Task: estimate the GFN1-xTB (tight binding) result for SC16 gallium arsenide.
Answer: H$_V$ (empirical estimate) 5.061 GPa, longitudinal wave velocity of the polycrystalline aggregate 4.272 km/s, v$_t$ (polycrystal) 2.482 km/s and elastic-constant Debye temperature T$_D$ 292.3 K
Measurements on GaAs (F-43m) find a Knoop hardness of 750 kgf/mm² (50 g load) and a transverse speed of sound of 3.35 km/s (300 K). Measurements on GaAs (cubic, F-43m) find a longitudinal speed of sound of 5.2 km/s. Measurements on GaAs (zincblende, F-43m) find a Debye temperature of 355 K.

Q: What does PET-OMat-S (machine-learned potential) give for zinc-blende InSb (F-43m)?
A: The H$_V$ (empirical estimate) is 2.474 GPa, the longitudinal wave velocity of the polycrystalline aggregate is 3.320 km/s, the v$_t$ (polycrystal) is 1.745 km/s and the elastic-constant Debye temperature T$_D$ is 175.1 K.
As measured, it has a microindentation hardness of 225 kgf/mm², a longitudinal speed of sound of 3.4 km/s, a transverse speed of sound of 1.91 km/s (293 K) and a Debye temperature of 200 K (zincblende, 0 K).

Task: estimate the GFN1-xTB (tight binding) result for cubic SnGe (#216).
Answer: H$_V$ (empirical estimate) 3.464 GPa, longitudinal wave velocity of the polycrystalline aggregate 4.126 km/s, v$_t$ (polycrystal) 2.021 km/s and elastic-constant Debye temperature T$_D$ 221.8 K